crystal & space group & system & theory & remark & result \\
\hline
Gd2O3 & Ia-3 & neutral gadolinium vacancy (V_Gd), site 24d at 0.28 0 0.25, Gd-rich & DFT-r2SCAN & - & unrelaxed E_form 15.11 eV; net moment change 6 μB \\
(0001)-oriented NiGeO3 surface & R-3 & Ni termination above 3 O & r2SCAN+U & - & sphere-integrated magnetic moment of the topmost nickel atoms 1.61 μB \\
(0 0 1)-oriented PtMn5Ti6 surface & Immm & Ti2Mn2 termination above Ti2Mn2 and, on the other side, Ti2MnPt termination above Ti2Mn2 & DFT-r2SCAN & - & mean surface energy γ 1.90 J m⁻²; isotropic part of the mean tensile surface stress -0.5 N/m \\
AgI3O8 & Pnc2 & interstitial Cu, in equilibrium with the phases into which the crystal would decompose & r2SCAN with HSE06 band edges & - & ΔH_f (E_F = E_VBM + E_g/2) 2.44 eV \\
TeO2 & C2 & (100) surface, ending in O over Te, from the bulk band edges & DFT-HSE06 & - & E_vac − E_VBM 7.06 eV \\
(1 1 1)-oriented Al2GaCu3Se6 surface & C2 & 3 Cu termination above 3 Se, 3 Cu, 3 Se and 3 Al, from the bulk band edges & DFT-HSE06 & - & E_vac − E_VBM 5.73 eV \\
(0 0 1)-oriented AgGeSeS2 surface & C2/m & S termination above Ge & r2SCAN+rVV10 & - & workfunction 5.71 eV \\
Ge3SeS2 & P2_1/m & nitrogen-on-sulfur substitution (N_S), site 2e at 0.95 0.25 0.61, in the growth that favours it most & r2SCAN+rVV10 with HSE06 band edges & - & defect formation energy of the 0 charge state for E_F at the valence band edge 1.50 eV; defect formation energy of the -1 charge state for E_F at the valence band edge 1.52 eV \\
(1 0 1)-oriented SnIr2LaP surface & P4/nmm & La termination above IrP & DFT-r2SCAN & - & γ_surf 1.42 J m⁻² \\
PdRb2F6 & Fm-3m & strontium-on-rubidium substitution (Sr_Rb) & r2SCAN with HSE06 band edges & further charges may be stable; Its formation energy is below zero at every Fermi level, so either the crystal takes up this defect in bulk, or a competing phase that would limit it isn't listed & zero-phonon energy for hole capture at a centre of charge 0 2.24 eV; Franck–Condon relaxation energy on hole trapping by the 0 charge state 1.55 eV; mean phonon energy E_ph for capture of a hole by the 0 charge state 42 meV; lower bound on the electron–phonon coupling strength (Huang–Rhys S) for hole capture at defect charge 0 37.0; classical barrier height E_b for nonradiative h⁺ capture at q = 0 0.07 eV \\
IrNiF6 & P-31c & - & DFT-r2SCAN & - & on-site magnetic moment m_Ni 1.73 μB; on-site magnetic moment m_Ir 0.53 μB; on-site magnetic moment m_F 0.07 μB \\
Sb16Se3 & R-3m & neutral selenium vacancy (V_Se), site 6c at 0 0 0.36, Se-rich & r2SCAN+rVV10 & ends as Sb on Se's site beside a vacancy of Sb & ΔE_f 1.04 eV \\
ordered Mg0.5Cd0.5Te & I-42d & vanadium-on-magnesium substitution & DFT-HSE06 & - & charge-state transition level (+1/0) referenced to the VBM 0.89 eV; charge-state transition level (+1/0) under the CBM 1.56 eV \\
lecontite (NH4NaSO4·2H2O) & - & (0 0 1)-oriented surface, Na termination above O, from the bulk band edges & r2SCAN+rVV10 & - & E_vac − E_VBM 6.69 eV \\
Ga2InAs3 & Cc & arsenic vacancy (V_As), site 4a at 0.36 0.41 0.11 & DFT-HSE06 & further charges may be stable & charge-state transition level (+1/-1) referenced to the VBM 0.71 eV; charge-state transition level (+1/-1) under the CBM 0.30 eV \\
CaGe4O9 & C2 & neutral oxygen vacancy (V_O), site 4c at 0.2 0.42 0.49, O-rich & DFT-r2SCAN & - & ΔE_f 3.56 eV \\
OsTe2 & Pnnm & Sb on Te's site, in the growth that favours it most & r2SCAN with HSE06 band edges & further charges may be stable & defect formation energy of the -1 charge state for E_F at the valence band edge 0.70 eV \\
rhombohedral AlLaO3 & - & magnesium–magnesium complex (Mg_Al–Mg_Al) & PBE0 & - & binding energy E_b (isolated defects minus complex) for (Mg_Al-Mg_Al)′′ formed from Mg_Al′ + Mg_Al′ -0.27 eV \\
(1 1 2)-oriented Ga4InAg3La2 surface & P-4m2 & Ag termination above Ga & DFT-r2SCAN & - & γ_surf 0.93 J m⁻² \\
InSbS3 & Pnma & interstitial S & r2SCAN+rVV10 with HSE06 band edges & further charges may be stable & zero-phonon energy for hole capture at a centre of charge +1 1.10 eV; Franck–Condon relaxation energy on hole trapping by the +1 charge state 1.07 eV \\
Hf3TiO8 & P-1 & self-trapped electron & DFT-r2SCAN & - & polaron binding energy 0.73 eV; energy level below the conduction band minimum 1.51 eV; lattice deformation energy 0.78 eV; barrier height for site-to-site hopping 0.26 eV \\
(1 1 2)-oriented Bi15YO24 surface & Pm & 4 O termination above Bi and, on the other side, YO4 termination above Bi7O4 & DFT-r2SCAN & - & mean surface energy γ 0.39 J m⁻²; isotropic part of the mean tensile surface stress -0.3 N/m \\
(0 1 0)-oriented Cd3TeS2 surface & Fdd2 & S termination above Cd2Te & r2SCAN+rVV10 & - & out-of-plane displacement of outer sulfur atoms (positive away from the slab centre) 0.06 angstrom \\
(1 0 -1)-oriented SnCaSr2Te4 surface & P2/m & SrSnTe2 termination above SrCaTe2, from the bulk band edges & DFT-HSE06 & - & CBM depth below vacuum 2.67 eV \\